Ni5ZnP (P4/mmm), Te_P center, 1 in 4 by v2-sregTM => DOS near E_F (about ±0.4 eV) 0.898 states/eV per atom
LaScO4 (Cm) by r2SCAN => median optical transition energy 8.290 eV
GeSi3 (Pmmn), (001) surface, 10.9 Å film, hydrogen-capped by PBEsol => ionization potential (IP) 4.87 eV
ordered Ga0.8Al0.2As (010) (Cm), 4.0 Å film by HSE06@PBE => theoretical band gap 2.33 eV [measured: Ga0.8Al0.2As (alloy, F-43m): band gap 1.76 eV (film, low temperature, -400 mV bias, photocurrent onset)]
MgZr2Al (P4/mmm), neutral Va_Zr center, 36-atom cell, from the pure elements by PET-OMat-S (machine-learned potential) => formation energy E_f 2.06 eV
NiCu4Al5 (101) (P4/mmm), 11.6 Å film by r2SCAN => mean NN distance 2.493 angstrom, z_max − z_min of the slab's atomic positions 10.69 angstrom, minimum interatomic distance 2.419 angstrom
SrPbTi6O14 (Pm) by PBEsol => atomic volume 12.1 Å³/atom
ZrNiPt7 (Fmm2) by EAM (force field) => v_t (polycrystal) 1.604 km s⁻¹, Debye temperature from elastic constants 217.6 K
ordered Zr0.75Ti0.25NiGe (P-43m) by MACE-MPA-0+D3(BJ) (machine-learned potential) => bulk modulus B_0 156 GPa
Cs2ThH2S4 (P-1) by r2SCAN+SOC (remark: doubtful: it includes the strain energy of another functional's geometry) => heat of formation -1.41 eV per atom
InTaO4 (001) (C2/m), 19.9 Å film by vdW-DF-cx => CBM depth below vacuum 5.84 eV
Ta2W2VC5 (110) (I4/mmm), 4.4 Å film by PET-OMAD-S (machine-learned potential) => surface energy per unit area 1.40 J/m^2